Relaxed structures from a DFT study of the aqueous equilibrium [Co(NH3)5(H2O)]²⁺ + NH3 ⇌ [Co(NH3)6]²⁺ + H2O

They can include metastable forms and fragments. Learned potentials proposed many of the starting structures.

A dissolved species with 12 outer waters (1 Co, 42 H, 6 N and 12 O atoms, charge +2, doublet), relaxed in B3LYP-D4 in a continuum of water:
61
pbc="F F F"
Co -0.137 0.407 -1.563
N 1.007 2.077 -1.57
H 0.737 2.772 -2.27
H 0.957 2.543 -0.657
H 1.994 1.868 -1.74
N -1.256 -1.274 -1.483
H -2.099 -1.217 -2.058
H -0.743 -2.105 -1.782
H -1.576 -1.46 -0.53
N -1.721 1.508 -0.261
H -1.518 1.406 0.734
H -1.756 2.51 -0.454
H -2.663 1.146 -0.407
N 1.425 -0.693 -2.974
H 2.182 -1.127 -2.442
H 0.992 -1.439 -3.522
H 1.865 -0.062 -3.646
N 0.887 -0.215 0.049
H 1.732 -0.735 -0.2
H 0.346 -0.833 0.654
H 1.191 0.554 0.646
N -1.163 1.023 -3.194
H -2.15 0.749 -3.132
H -0.799 0.624 -4.063
H -1.151 2.038 -3.317
O 3.192 1.836 1.847
H 2.356 2.323 1.631
H 3.503 1.483 1
O -0.62 0.83 2.688
H 0.259 0.45 2.975
H -1.048 1.128 3.505
O 0.764 3.002 1.403
H 0.656 3.855 1.881
H 0.202 2.353 1.876
O 1.123 -3.892 -1.282
H 1.311 -4.843 -1.261
H 0.859 -3.716 -2.2
O 2.235 -2.575 2.221
H 2.699 -2.445 1.365
H 1.343 -2.896 1.945
O -0.21 -3.441 1.228
H 0.059 -3.492 0.289
H -0.85 -2.701 1.296
O -3.971 -0.093 -2.526
H -4.13 -0.273 -1.569
H -4.753 -0.436 -2.982
O 3.192 -2.26 -0.419
H 4.064 -2.581 -0.693
H 2.544 -2.894 -0.804
O 1.822 -0.099 3.346
H 2.383 0.525 2.831
H 1.981 -0.987 2.937
O 0.578 5.463 2.669
H 0.801 5.426 3.613
H -0.308 5.858 2.646
O -2.051 -1.322 1.687
H -2.473 -1.724 2.461
H -1.552 -0.546 2.047
O -4.299 -0.625 0.171
H -3.49 -0.825 0.699
H -4.756 0.071 0.664
